First-principles data

Calculations on Cu substituting for Al in delafossite AgAlO2 (space group R-3m) (1 in 7) with OFR2 (remark: doubtful: it includes the strain energy of another functional's geometry) yield a substitution energy of 6.3 eV.
With r2SCAN, we obtain for a Ca-for-Ba substitution (10-fold site) in barium iridium trioxide (BaIrO₃) (space group C2/c, monoclinic) (1 out of 6) (remark: doubtful: it includes the strain energy of another functional's geometry) a substitution energy of 0.3 eV.
Calculations on an Ag-for-Zn substitution (site 2 of 2) in CaAu₆Zn₆ (space group C2/m, monoclinic) (1 out of 12) with HSE06 yield a substitution energy of 0.5 eV.
Calculations on V substituting for Ta (site 1 of 4) in Ta5Mo3 (space group I4mm) (1 in 20) with PET-OMat-S (machine-learned potential) yield a substitution energy of 0.3 eV.